DFT results

At the r2SCAN+rVV10 shifted to the HSE06 gap level, C2H5N4O3PZn in C2/c shows a refractive index at 589 nm (nearly perpendicular to the bc plane) of 1.52, a refractive index at 589 nm (at 8° from c) of 1.66 and a refractive index at 589 nm (along b) of 1.89.